Within HSE06@PBE, a 2D sheet of Mo$_2$S$_3$Se (+0.75% uniaxial strain along the shortest lattice vector) is found to have a computed smallest direct gap of 2.110 eV.